When InZn5Y6 (Immm) is calculated with DFT (r2SCAN), the R at λ = 450 nm is 51 %, the R at λ = 550 nm is 51 %, the R at λ = 633 nm is 51 % and the R at λ = 650 nm is 51 %.